Calculated properties

molybdenite (MoS2) [P63/mmc, No. 194], H–P defect pair (H_i–P_S), 2H polytype, at the measured lattice, charge 0, atom: Mo with 1 P at 2.37 Å and 5 S at 2.40 to 2.42 Å, 2.4 Å from the defect
functional: HSE06 ΔSCF on r2SCAN geometries
remark: such values missed their lab check, which had only other elements
E_B(Mo 3d) − E_B(Mo 3d, perfect crystal): -0.23 eV